First-principles data

Formula & Symmetry & Case & measured & Theory & Remark & Result \\
\hline
Ca2Ta2O7 & C2/m & Mo substituting for Ta, 1 in 6 & - & r2SCAN+D3(BJ)-ATM & - & calculated largest gap near E$_{F}$ 2.795 eV; calculated E$_{gap}$ (HOMO-LUMO) 1.036 eV \\
Sn$_{4}$ZrS$_{10}$ & - & 2D sheet & - & HISS & - & calculated largest gap near E$_{F}$ 2.213 eV; calculated E$_{gap}$ (HOMO-LUMO) 2.213 eV \\
KTlI2 & R-3m & Cd substituting for Tl, 1 in 7 & - & HSE06+SOC & - & calculated largest gap near E$_{F}$ 1.530 eV; calculated E$_{gap}$ (HOMO-LUMO) 1.008 eV; total spin moment per cell 0.994 μ_B; maximum local spin moment 0.348 μ_B; maximum magnitude of the site-projected orbital moment 0.003 μ_B \\
NbRb$_{2}$SeCl$_{5}$ & I4mm, #107 & tungsten replacing niobium, 1 in 4 & - & M08-SO & doubtful & calculated largest gap near E$_{F}$ 4.866 eV \\
YClBr2 & C2/m & - & - & evGW@r2SCAN & - & calculated largest gap near E$_{F}$ 7.108 eV; calculated E$_{gap}$ (HOMO-LUMO) 7.108 eV \\
PbCO$_{2}$Cl & C2/m, #12 & - & - & HSE & - & calculated largest gap near E$_{F}$ 4.491 eV; calculated E$_{gap}$ (HOMO-LUMO) 4.491 eV \\
Ca2PbI6 & P-31m & neutral O interstitial, 27-atom cell & - & mBEEF & - & calculated largest gap near E$_{F}$ 2.458 eV; calculated E$_{gap}$ (HOMO-LUMO) 2.458 eV \\
KRbC$_{2}$ & Pnma, #62 & cesium replacing rubidium, 1 in 8 & - & r2SCAN+rVV10 & - & calculated largest gap near E$_{F}$ 4.011 eV; calculated E$_{gap}$ (HOMO-LUMO) 4.011 eV \\
Cd6SnO8 & Fm-3m & neutral O vacancy (5-fold site), 30-atom cell & - & HSE & - & calculated largest gap near E$_{F}$ 0.221 eV; calculated E$_{gap}$ (HOMO-LUMO) 0.221 eV \\
AlCuTe$_{2}$ & I-42d, #122 & lead replacing copper, 1 in 8 & undoped AlCuTe2 (chalcopyrite, I-42d): band gap 2.06 eV (300 K) & HSE & - & calculated largest gap near E$_{F}$ 1.355 eV; calculated E$_{gap}$ (HOMO-LUMO) 0.000 eV \\
CoSb2-type IrN$_{2}$ & - & silicon replacing iridium, 1 in 12 & - & HSE & - & calculated largest gap near E$_{F}$ 0.572 eV; calculated E$_{gap}$ (HOMO-LUMO) 0.000 eV \\
AlGaSc$_{2}$N$_{4}$ & Pm, #6 & cadmium replacing gallium, 1 in 4 & - & r²SCAN & - & calculated largest gap near E$_{F}$ 2.465 eV; calculated E$_{gap}$ (HOMO-LUMO) 0.365 eV \\